Computed values

Crystal	Case	Functional	Remark	Thermochemical reaction threshold ΔE(0 K) [eV]
gas-phase dissociative electron attachment e⁻ + nPrOH → CH3CH2CHOH⁻ + H	parent molecule: 1-propanol	r²SCAN-D4//ωB97X-D3(BJ)	not checked against measurements	4.07
gas-phase dissociative electron attachment e⁻ + C6F12O → i-C3F7⁻ + CF3CF2CO	parent molecule: perfluoro(2-methyl-3-pentanone)	r²SCAN-D4//ωB97X-D3(BJ)	not checked against measurements	0.62
gas-phase dissociative ionization e⁻ + SiMe2(NHSiMe3) → SiMe2 + NHSiMe3⁺ (rearranged) + 2 e⁻	-	r²SCAN-D4//ωB97X-D3(BJ)	not checked against measurements	9.61
dissociative electron capture by gaseous GaHBr to give GaH + Br⁻	-	B2GP-PLYP-D3(BJ)//ωB97X-D3(BJ)	not checked against measurements	-0.84
gas-phase dissociative electron attachment e⁻ + AlPhCl2 → AlPhCl + Cl⁻	-	ωB97M-V//ωB97X-D3(BJ)	not checked against measurements	1.63
gas-phase electron-impact dissociative ionization e + BClBr → BCl⁺ + Br + 2e	-	r²SCAN-D4//ωB97X-D3(BJ)	not checked against measurements	12.70
gas-phase dissociative ionization e⁻ + iPr-amd → CH3CHNC(CH3)NCH(CH3)2 + CH3⁺ + 2 e⁻	parent molecule: the neutral radical of the N,N'-diisopropylacetamidinato ligand	ωB97M-V//ωB97X-D3(BJ)	not checked against measurements	10.80
gas-phase negative ion formation via e⁻ + ZrOBr2 → ZrOBr⁻ + Br	-	PBE0-D3(BJ)//ωB97X-D3(BJ)	not checked against measurements	2.86
gas-phase dissociative electron attachment e⁻ + SeH(OtBu) → SeH⁻ + OtBu	-	B2GP-PLYP-D3(BJ)//ωB97X-D3(BJ)	not checked against measurements	0.16
the gas-phase dissociative electron attachment e⁻ + SnCl2 → SnCl⁻ + Cl	-	B2GP-PLYP-D3(BJ)//ωB97X-D3(BJ)	not checked against measurements	2.60
gas-phase ion-pair formation e⁻ + GaH3(NMe3) → GaH3⁻ + NMe3⁺ + e⁻	-	PBE0-D3(BJ)//ωB97X-D3(BJ)	not checked against measurements	8.25
the gas-phase dissociative ionization e⁻ + AlH2(iBu) → AlH(iBu)⁺ + H + 2 e⁻	-	CCSD(T)//ωB97X-D3(BJ)	not checked against measurements	9.77
the gas-phase dissociative ionization e⁻ + EtPO3H2 → CH3CHP(O)(OH)2⁺ (rearranged) + H + 2 e⁻	parent molecule: ethylphosphonic acid	B2GP-PLYP-D3(BJ)//ωB97X-D3(BJ)	not checked against measurements	10.49
the gas-phase ion-pair formation e⁻ + Ti(NEtMe)4 → Ti(NEtMe)3⁺ (rearranged) + NEtMe⁻ + e⁻	-	B2GP-PLYP-D3(BJ)//ωB97X-D3(BJ)	not checked against measurements	7.98
gas-phase dissociative electron attachment e⁻ + TaMe2 → TaMe⁻ + CH3	-	ωB97M-V//ωB97X-D3(BJ)	not checked against measurements	2.56
gas-phase electron-impact dissociative ionization Rh(SiH3)(CO) + e⁻ → Rh(SiH3)⁺ (rearranged) + CO + 2e⁻	-	ωB97M-V//ωB97X-D3(BJ)	not checked against measurements; unsure, as CCSD(T) disagrees	9.12
gas-phase dissociative electron attachment e⁻ + SiEt3 → SiEt2 + C2H5⁻	-	r²SCAN-D4//ωB97X-D3(BJ)	not checked against measurements	3.02
the gas-phase dissociative electron attachment e⁻ + NiH(dmap) → Ni(dmap) + H⁻	dmap: 1-dimethylamino-2-propoxo	PBE0-D3(BJ)//ωB97X-D3(BJ)	not checked against measurements	2.22
dissociative electron ionisation of an isolated SiBr2 molecule giving neutral SiBr, Br⁺ and 2 outgoing electrons	-	B2GP-PLYP-D3(BJ)//ωB97X-D3(BJ)	not checked against measurements	15.32
free-electron attachment to vapor-phase GaBr3(C2H4) releasing one bromine atom and leaving GaBr2(C2H4)⁻ as a loosely bound adduct of its fragments	-	r²SCAN-D4//ωB97X-D3(BJ)	not checked against measurements	0.76
gas-phase dissociative ionization e⁻ + nHexNH2 → NH2CH2CH2CH2CH2 + C2H5⁺ + 2 e⁻	parent molecule: hexylamine	PBE0-D3(BJ)//ωB97X-D3(BJ)	-	11.76
the gas-phase dissociative ionization e⁻ + BMe2Br → BMe2 + Br⁺ + 2 e⁻	-	r²SCAN-D4//ωB97X-D3(BJ)	not checked against measurements	16.28
the gas-phase dissociative ionization e⁻ + Sc(NH2) → Sc⁺ + NH2 + 2 e⁻	-	r²SCAN-D4//ωB97X-D3(BJ)	not checked against measurements; an electronic state is unsure	9.93
gas-phase dissociative electron attachment e⁻ + GaMe(NEt2) → GaMe + NEt2⁻	-	PBE0-D3(BJ)//ωB97X-D3(BJ)	not checked against measurements	0.92
gas-phase dissociative ionization e⁻ + CF3C≡CH → CF3CC + H⁺ + 2 e⁻	parent molecule: 3,3,3-trifluoropropyne	PBE0-D3(BJ)//ωB97X-D3(BJ)	-	19.33
the gas-phase dissociative electron attachment e⁻ + WI → W⁻ + I	-	r²SCAN-D4//ωB97X-D3(BJ)	not checked against measurements; includes a large, rough spin-orbit shift	2.21
gas-phase dissociative electron attachment e⁻ + InMe2(nPr) → InMe2⁻ + nPr	-	B2GP-PLYP-D3(BJ)//ωB97X-D3(BJ)	not checked against measurements	1.25
the gas-phase dissociative ionization e⁻ + ZrF4(PH3) → ZrF4 + PH3⁺ + 2 e⁻	-	r²SCAN-D4//ωB97X-D3(BJ)	not checked against measurements	10.04
formation of the WCl4⁺/S⁻ ion pair in electron collisions with free WSCl4 molecules	-	r²SCAN-D4//ωB97X-D3(BJ)	not checked against measurements	10.10
gas-phase dissociative electron attachment e⁻ + Ir(C5Me5)(C2H4) → Ir(C5Me5)⁻ + C2H4	-	B2GP-PLYP-D3(BJ)//ωB97X-D3(BJ)	not checked against measurements	2.34
gas-phase dissociative electron attachment e⁻ + SiMe2F2 → SiMe2F⁻ + F	-	CCSD(T)//ωB97X-D3(BJ)	not checked against measurements	5.87
CO⁺ + W(NH3) + 2e⁻ fragmentation channel of gas-phase W(CO)(NH3) under electron impact	-	r²SCAN-D4//ωB97X-D3(BJ)	not checked against measurements	15.75